Calculated properties

Task: estimate the RPBE result for Ga interface diffusion at the Cu(111) ∥ β-Si₃N₄(0001) CSL interface (surface cell ratio 9:1, misorientation 0°, ε1 = -0.3% and ε2 = -0.3% in Si₃N₄) (remark: the same calculation in r2SCAN missed its lab check; an idealized interface).
Answer: Em of the Ga–vacancy complex on Cu sites, ∥ [1̄01] 0.96 eV, Em of the Ga–vacancy complex on Cu sites, ∥ [12̄1] 0.96 eV, migration activation energy Em of interstitial(cy) Ga parallel to [1̄01] 1.62 eV and migration activation energy Em of interstitial(cy) Ga parallel to [12̄1] 1.62 eV